Calculated properties

| Formula | Space group | experiment | Functional | Theoretical band gap including spin-orbit coupling [eV] |
|---|---|---|---|---|
| W3P | I-42m | W3P (I-4): band gap = 0 eV (a metal, no gap) | r2SCAN meta-GGA | 0.00 |
| InTaS2 | P63/mmc | - | r2SCAN+rVV10 | 0.00 |
| Sc4Te5Se | C2/m | - | r2SCAN+rVV10 | 0.00 |
| Ti2SbP | P63/mmc | - | r2SCAN meta-GGA | 0.00 |